First-principles data

Task: estimate the transition-state theory on RPBE//r2SCAN+rVV10 result for the etch step (*Si)2(*SiH)SiF + HF(g) → (*Si)(*SiH)SiF2 + *SiH (HF breaking the Si-Si back bond; biaxially strained by -2%) on (2×1) Si(100) with one hydrogen atom chemisorbed on each atom of the surface dimers (computational cell spanning 1.14 nm² in the surface plane) (remark: r2SCAN+rVV10 missed its lab check on barriers).
Answer: log10(r/s⁻¹) for barrier crossing per vacant site from the gas at 1 Torr and 25 °C -21.8, log10(r/s⁻¹) for barrier crossing per vacant site from the gas at 1 Torr and 250 °C -11.1 and log10(r/s⁻¹) for barrier crossing per vacant site from the gas at 1 Torr and 600 °C -5.3

Q: What does transition-state theory on ωB97M-V//r2SCAN+rVV10 give for the reaction O-SiMe3* + OH → O-SiMe2(OH)* + Me (ligand's substitution by a radical; following O-H* + SiMe3(NMe2) → O-SiMe3* + HNMe2; the grafted Si is bonded to one O of the surface) on α-cristobalite SiO2(101) with 4.9 single silanols per nm² (1.63 nm² cell) (remark: not checked against measurements; a barrierless path may exist; other bonds change too)?
A: The log10(rate/s⁻¹) per free site from the gas at 1 Torr, 100 °C is 0.1, the log10(rate/s⁻¹) per free site from the gas at 1 Torr, 200 °C is 0.6, the log10(rate/s⁻¹) per free site from the gas at 1 Torr, 300 °C is 1.0 and the log10(rate/s⁻¹) per free site from the gas at 1 Torr, 400 °C is 1.3.